The (001) surface plane of TiNiSi-type TiPtGe (film 15.0 angstroms in thickness) was studied in r²SCAN+SOC (remark: doubtful: it includes the strain energy of another functional's geometry), where its surface energy σ equals 2.04 J/m2.

The (100) surface plane of Cu2GaAsSe4 (I-42m, No. 121) (film 14.2 angstroms in thickness) was studied in HSE (remark: doubtful: it includes the strain energy of another functional's geometry), where its surface energy σ equals 0.43 J/m2.

The (100) surface plane of Ir2Si (Pnma, No. 62) (film 7.9 angstroms in thickness) was studied in GGA-PBEsol, where its surface energy σ equals 2.68 J/m2.

Within GGA-PBEsol, the (001) surface plane of BaSnS3 (Pnma, No. 62) (film 21.8 angstroms in thickness) is found to have a surface energy σ of 0.59 J/m2.

The (010) surface plane of Mg2Pd3Zn4 (C2/m, No. 12) (film 5.9 angstroms in thickness) was studied in PET-OMat-S (machine-learned potential), where its surface energy σ equals 1.10 J/m2.

Within HSEsol, the (10-10) surface of NbIr3 (P63/mmc) (9.6 Å film) (remark: doubtful: it includes the strain energy of another functional's geometry) is found to have a surface energy σ of 3.54 J/m2.

Within GGA-PBEsol, the (100) surface of FeIr2Ni (I-4m2) (7.3 Å film) is found to have a surface energy σ of 2.92 J/m2.

Within r²SCAN+D3(BJ), the (001) surface plane of Ca2NF (Fd-3m, No. 227) (film 7.4 angstroms in thickness) is found to have a surface energy σ of 0.87 J/m2.

Within HSE, the (110) surface of Hf3Sb (I-4) (15.7 Å film) (remark: doubtful: it includes the strain energy of another functional's geometry) is found to have a surface energy σ of 1.58 J/m2.

The (101) surface of Sc5In4Ga (P4/mmm) (9.4 Å film) was studied in MS1 (remark: doubtful: it includes the strain energy of another functional's geometry), where its surface energy σ equals 1.36 J/m2.

Within r²SCAN+rVV10, the (11-20) surface plane of Pb3Sn2Se4Te (R3m, No. 160) (film 8.6 angstroms in thickness) (remark: doubtful: it includes the strain energy of another functional's geometry) is found to have a surface energy σ of 0.37 J/m2.

The (11-20) surface plane of rhombohedral NiS (film 4.7 angstroms in thickness) was studied in r²SCAN, where its surface energy σ equals 0.76 J/m2.

Within rev-vdW-DF2, the (0001) surface plane of Au6AgSn8 (R-3, No. 148) (film 12.5 angstroms in thickness) (remark: doubtful: it includes the strain energy of another functional's geometry) is found to have a surface energy σ of 0.40 J/m2.

Within r²SCAN, the (110) surface of Pt5Ag (P4/mmm) (3.9 Å film) is found to have a surface energy σ of 1.94 J/m2.

The (100) surface plane of Rb3Mn2Br7 (I4/mmm, No. 139) (film 7.9 angstroms in thickness) was studied in r²SCAN+rVV10 (remark: not the ground state), where its surface energy σ equals 0.25 J/m2.

Within vdW-DF3-opt2, the (001) surface plane of ZrIr (Cmcm, No. 63) (film 8.6 angstroms in thickness) (remark: doubtful: it includes the strain energy of another functional's geometry) is found to have a surface energy σ of 2.27 J/m2.

Within SG4, the (100) surface of SrCuSF (P4/nmm) (17.5 Å film) (remark: doubtful: it includes the strain energy of another functional's geometry) is found to have a surface energy σ of 0.59 J/m2.

Within HSE, the (11-20) surface plane of Eu2PI (R-3m, No. 166) (film 6.4 angstroms in thickness) (remark: doubtful: it includes the strain energy of another functional's geometry) is found to have a surface energy σ of 0.70 J/m2.

The (001) surface plane of MnP-type RhSb (film 6.3 angstroms in thickness) was studied in HSEsol (remark: doubtful: it includes the strain energy of another functional's geometry), where its surface energy σ equals 1.19 J/m2.

Within HSE, the (010) surface of Ba2MgAl2As4 (C2/m) (4.0 Å film) (remark: doubtful: it includes the strain energy of another functional's geometry) is found to have a surface energy σ of 0.51 J/m2.

Within SOGGA, the (100) surface of CdHg4S2Se3 (Imm2) (8.5 Å film) (remark: doubtful: it includes the strain energy of another functional's geometry) is found to have a surface energy σ of 0.23 J/m2.

Within LDA, the (11-20) surface plane of Ni3InBi (P-6m2, No. 187) (film 6.4 angstroms in thickness) (remark: doubtful: it includes the strain energy of another functional's geometry) is found to have a surface energy σ of 1.14 J/m2.

Within GGA-PBEsol, the (010) surface plane of La2STe2 (Cmc21, No. 36) (film 8.8 angstroms in thickness) is found to have a surface energy σ of 0.74 J/m2.

Within GGA-PBEsol, the (10-11) surface plane of W6Fe7 μ phase (film 4.0 angstroms in thickness) is found to have a surface energy σ of 3.77 J/m2.